Computed values

When monoclinic Ca<sub>2</sub>HfTaSb<sub>4</sub> (P2/m, no. 10) is calculated with r2SCAN meta-GGA, the atomic volume is 27 Å³ per atom. We ran HSE06 hybrid DFT on orthorhombic Sc<sub>2</sub>HfN (Immm, no. 71) (remark: doubtful: it includes the strain energy of another functional's geometry) and found that its enthalpy of formation is -1.0 eV/atom. We ran mBEEF on orthorhombic InAlPSb (P222<sub>1</sub>, no. 17) and found that its hole eff. mass (directional harmonic avg.) is 0.180 m_e. We ran DFT-LDA on orthorhombic Hf<sub>2</sub>ZrGa<sub>3</sub>Al<sub>6</sub> (Fmmm, no. 69) (P = 6 GPa) and found that its average DOS within approximately ±0.4 eV of the Fermi level is 0.308 states/eV per atom.